According to vdW-DF-C09, La2AgAuIn2Ga4 (C2) (+0.8% (001) biaxial strain) has a calculated band gap E_g of 0.00 eV.

At the PBEsol level, GaAlN2 (R3m) shows a cell volume per atom of 10.9 Å3/atom.

At the r²SCAN level, TiAg3 (P63/mmc) (biaxially strained by +2% in the (0001) plane, cell otherwise fixed) (remark: doubtful; without LO-TO splitting) shows a maximum zone-center phonon frequency (no LO-TO splitting) of 193 cm⁻¹.

At the PBEsol level, Sr2Pd2Mn2SiGe3 (C2) shows a volumetric mass density of 6.610 g cm⁻³, a mean distance to the closest neighbouring atom of 2.606 Å, a unit-cell parameter a of 5.993 Å, a cell length b of 10.42 Å, a unit cell dimension c of 5.985 Å and an angle β between the conventional lattice vectors a and c of 90.18 deg.